Computed values

* Nb3Au in Pm-3n, Ga substituting for Au, 1 in 8: HSE06 substitution energy -1.18 eV
* Zr3NbN4 in R-3m, Ta substituting for Nb, 1 in 4: SG4 substitution energy 0.14 eV
* GaAl2BAs4 in R3m, Sn substituting for Ga, 1 in 4: PBEsol (remark: doubtful) substitution energy 1.45 eV
* Cu2ZnSiSe2Te2 in C2, As substituting for Te, 1 in 12: HSE06 (remark: doubtful: it includes the strain energy of another functional's geometry) substitution energy 1.13 eV
* CaCo5 in P6/mmm, Ta_Ca, 1 in 6: BEEF-vdW (remark: doubtful: it includes the strain energy of another functional's geometry) substitution energy 0.07 eV
* ordered HfS1.25Se0.75 in P3m1, Sc_Hf (site 2 of 4), 1 in 12: HSE06+D3(BJ) (remark: doubtful: it includes the strain energy of another functional's geometry) substitution energy 0.56 eV
* wurtzite-stannite Cu2ZnGeS4 in Pmn21, Pb substituting for Cu, 1 in 8: SOGGA substitution energy 1.87 eV
* Bi2Rb in Fd-3m, Pb_Bi, 1 in 16: PBEsol (remark: doubtful: the k-mesh, or the interpolation on it, may be too coarse) substitution energy 0.47 eV
* Bi2Sn3As6 in Cm, V substituting for Sn (site 3 of 3), 1 in 9: SOGGA (remark: doubtful: it includes the strain energy of another functional's geometry) substitution energy 1.00 eV
* Ag2Ca in Imma, Y_Ca, 1 in 8: optB86b-vdW (remark: doubtful: it includes the strain energy of another functional's geometry) substitution energy 0.12 eV
* Sc5Ru4Rh in P4/mmm, Nb substituting for Sc (site 2 of 3), 1 in 20: r2SCAN substitution energy -0.53 eV
* Hf2CSe in R3m, Zr substituting for Hf (site 1 of 2), 1 in 14: OFR2 (remark: doubtful: it includes the strain energy of another functional's geometry) substitution energy -0.17 eV
* BaRh3Ge2 in P6/mmm, Al substituting for Ge, 1 in 12: rev-vdW-DF2 (remark: doubtful: it includes the strain energy of another functional's geometry) substitution energy -0.30 eV
* Al3Fe4Si in P4/mmm, Pb_Al (14-fold site), 1 in 12: PBEsol substitution energy 3.31 eV
* CdS2TeZn2 in Imm2, P_Te, 1 in 5: LDA (remark: doubtful: it includes the strain energy of another functional's geometry) substitution energy 0.81 eV
* YSc3In2N6 in C2, Si substituting for N (site 1 of 3), 1 in 18: r2SCAN substitution energy 5.82 eV
* hexagonal Ga2S3 in P61, Bi substituting for S (site 3 of 3), 1 in 18: PET-OMat-S (machine-learned potential) substitution energy 1.78 eV
* ZnAs2 in P21/c, Ni substituting for Zn (site 1 of 2), 1 in 8: r2SCAN+rVV10 substitution energy 0.79 eV
* InN3Sc2 in Pmmm, Zn_In, 1 in 4: PET-MAD-S 1.6 (machine-learned potential) substitution energy 0.70 eV
* Al2CTa3 in P4_132, P_C, 1 in 4: PBEsol (remark: doubtful) substitution energy 0.70 eV
* FeSi-type ruthenium monosilicide in P2_13, S_Ru, 1 in 16: HSE06 (remark: doubtful: it includes the strain energy of another functional's geometry) substitution energy 4.59 eV
* Ag3Al3Cu2 in R3m, Ga_Al (next to 9 Al and 3 Cu), 1 in 12: r2SCAN substitution energy 0.21 eV
* Ag3Pt in Pm-3m, Au_Pt, 1 in 8: MACE-MPA-0 (machine-learned potential) substitution energy -0.20 eV
* tetra-auricupride (AuCu), Ge_Au, 1 in 16: MACE-MPA-0 (machine-learned potential) substitution energy 0.32 eV